Calculated properties

BH$_3$ adsorbed on Mo(110) already carrying 5.3 Cl adatoms per square nanometre, 1.12 nm² surface supercell by rev-vdW-DF2 -> shortest bond from adsorbate B to surface Mo 2.31 Å, shortest bond from adsorbate H to surface Mo 1.97 Å, longest B-H bond length within the adsorbate 1.29 Å